{"compound": "ordered LaSe0.8S0.2", "space_group": "I4/mmm", "method": "r2SCAN+rVV10", "mean atomic volume [A^3/atom]": 27.5}
{"compound": "Rh3AuZn4", "space_group": "Pmmm", "method": "DFT (r2SCAN)", "mean atomic volume [A^3/atom]": 13.8}
{"compound": "Y2Pd4GaSn3", "space_group": "P-4m2", "method": "DFT (r2SCAN)", "mean atomic volume [A^3/atom]": 20.8}
{"compound": "Sc4Cu2AuGa", "space_group": "R-3m", "method": "DFT (r2SCAN)", "mean atomic volume [A^3/atom]": 18.1}